DFT results

| Formula | System | Method | Remark | log10 of the high-pressure-limit rate constant in s⁻¹ at 200 °C | log10 of the high-pressure-limit rate constant in s⁻¹ at 300 °C | log10 of the high-pressure-limit rate constant in s⁻¹ at 400 °C |
|---|---|---|---|---|---|---|
| gas-phase reaction Bi(NMe2)3 → BiH(NMe2)2 + MeN=CH2 | - | transition-state theory on ωB97M-V//PBE0-D3(BJ) | not checked against measurements | -10.7 | -6.4 | -3.4 |
| gas-phase reaction Hf(nBu)Cl3 → HfHCl3 + C4H8 | C4H8: 1-butene | transition-state theory on ωB97M-V//PBE0-D3(BJ) | not checked against measurements; the saddle lies below the separated products | 0.0 | 2.3 | 3.9 |
| gas-phase reaction Sn(OiPr)2 → SnH(OiPr) + Me2CO | - | transition-state theory on ωB97M-V//PBE0-D3(BJ) | not checked against measurements; the saddle lies below the separated products | 0.8 | 3.0 | 4.6 |
| gas-phase reaction Zr(NEtMe)(OMe)3 → ZrH(OMe)3 + MeN=CHMe | - | transition-state theory on ωB97M-V//PBE0-D3(BJ) | not checked against measurements; the saddle lies below the separated products | -4.6 | -1.5 | 0.7 |
| gas-phase reaction GeH3(NiPr2) → GeH4 + iPrN=CMe2 | - | transition-state theory on ωB97M(2)//PBE0-D3(BJ) | not checked against measurements | -20.7 | -14.8 | -10.6 |
| the gas-phase reaction W(NMe2)6 → WH(NMe2)5 + MeN=CH2 | - | transition-state theory on r2SCAN-D4//PBE0-D3(BJ) | not checked against measurements | -12.4 | -7.7 | -4.5 |
| the gas-phase reaction Si(NMe2)3(OMe) → SiH(NMe2)3 + HCHO | - | transition-state theory on r2SCAN-D4//PBE0-D3(BJ) | not checked against measurements | -20.3 | -14.5 | -10.4 |
| gas-phase reaction Sn(OtBu)2 → Sn(OH)(OtBu) + Me2C=CH2 | - | transition-state theory on CCSD(T)//PBE0-D3(BJ) | not checked against measurements | -13.8 | -9.0 | -5.6 |